First-principles data

Formula  System  Functional  Remark  Ed − EC (filled KS defect level), q = 0 [eV]
oxygen vacancy (V_O) in amorphous InGaZnO₄ quenched at 3 K/ps  per-site values, averaged  HISS  a learned potential made the glass; leaves out levels buried in the valence band, so may be too shallow; some of its traps are shallow in r2SCAN, and may ionise in a larger cell  -2.02